Computed values

Ti diffusion along the coincidence interface of Cu(111) with bcc Ta(110), coincidence lattice with 14:10 surface cells, θ = 10.2°, ε(Ta) = 3.1%, -2.7%; r²SCAN (remark: this method missed its lab check; an idealized interface); solute segregation energy from the preferred site in bulk copper (negative for binding): -0.33 eV